Within DFT-r2SCAN, Ti-doped GaN (P63mc, 6.25% of Ga sites substituted, 2.7×10²¹ cm⁻³) (periodic array of neutral dopants, at the undoped r2SCAN lattice, site symmetry m) (remark: not checked against measurements; another form is close in energy, and other methods may prefer it; dopant states pin the Fermi level, so the carrier count is an estimate) is found to have a spin–orbit coupling (SOC) contribution to the Fermi level position above the conduction band bottom for rigid-band filling of the pure host to the same electron density of 0.000 eV.